Calculations on Hf3Zr3Ga2O2 (Cm) with HSEsol+SOC (remark: doubtful: it includes the strain energy of another functional's geometry) yield an energy of mixing ΔE_mix (reference states: Zr3GaO and Hf3GaO, both in space group Cmcm) of 2.227 meV per atom.